OH-terminated SiO2(101) (α-cristobalite, single silanols, 4.9 OH nm⁻²), etch step (*NH)2(*O)SiF + HF(g) → (*NH)2SiF2 + *OH (HF breaking the Si-O back bond; NH in place of two of the site's O neighbours), cell area 1.63 nm² by transition-state theory on rev-vdW-DF2//r2SCAN+rVV10 (remark: r2SCAN+rVV10 missed its lab check on barriers) -> log10 of the rate of crossing the barrier in s⁻¹ (from the gas at 1 Torr, per free site, 250 °C) -8.0, log10 of the rate of crossing the barrier in s⁻¹ (from the gas at 1 Torr, per free site, 600 °C) -3.9, log10 of the rate constant of crossing the barrier in s⁻¹ (from the adsorbed state, 25 °C) -15.6, log10 of the rate constant of crossing the barrier in s⁻¹ (from the adsorbed state, 250 °C) -3.8, log10 of the rate constant of crossing the barrier in s⁻¹ (from the adsorbed state, 600 °C) 2.5
Si(100) 2×1 with each dimer OH-capped on one atom and H-capped on the other, the OH-capped atoms all on the same side of the row, etch step (*Si)2(*SiH)Si(OH) + H2O(g) → (*Si)(*SiH)Si(OH)2 + *SiH (H2O breaking the Si-Si back bond), 1.18 nm² supercell by transition-state theory on ωB97M-V//r2SCAN+rVV10 (remark: r2SCAN+rVV10 missed its lab check on barriers) -> log10 of the rate of crossing the barrier in s⁻¹ (from the gas at 1 Torr, per free site, 25 °C) -15.1, log10 of the rate of crossing the barrier in s⁻¹ (from the gas at 1 Torr, per free site, 250 °C) -7.8, log10 of the rate of crossing the barrier in s⁻¹ (from the gas at 1 Torr, per free site, 600 °C) -3.8, log10 of the rate constant of crossing the barrier in s⁻¹ (from the adsorbed state, 25 °C) -14.0, log10 of the rate constant of crossing the barrier in s⁻¹ (from the adsorbed state, 250 °C) -2.7, log10 of the rate constant of crossing the barrier in s⁻¹ (from the adsorbed state, 600 °C) 3.3